formula; system; theory; remark; smallest of the three pseudocubic lattice parameters [Å]; intermediate pseudocubic lattice parameter [Å]; longest edge of the pseudocubic cell [Å]
(Y,Ga):Hf0.5Zr0.5O2, tetragonal P42/nmc, 6.25% Y plus 6.25% Ga cation-site substitution with compensating vacancies on 3.12% of O sites; no applied stress, one SQS realization with cell contents Hf14Zr14Y2Ga2O62; HSE; "not checked against measurements; the tetragonal cell is distorted, and is tetragonal only on average"; 5.081; 5.095; 5.161
tetragonal (P42/nmc) ZrO2 with N on 3.12% of the anion sites and compensating vacancies on 1.56% of the O sites; clamped to the polar phase's (001) plane at +2% biaxial strain, in its own lowest orientation, Zr32O61N2 cell; DFT-LDA; "not checked against measurements; the tetragonal cell is distorted, and is tetragonal only on average"; 5.099; 5.120; 5.312
(Lu, Ta) co-doped monoclinic HfO2 (P21/c) with 6.25% Lu and 6.25% Ta on the cation sites; no applied stress, one SQS realization with cell contents Hf28Lu2Ta2O64; HSE; not checked against measurements; 5.131; 5.177; 5.306
monoclinic (P21/c) HfO2 with uncompensated vacancies on 1.56% of the O sites; clamped to the polar phase's (001) plane at +2% biaxial strain, in its own lowest orientation, Hf32O63 cell; GGA-PBEsol; not checked against measurements; 5.114; 5.117; 5.331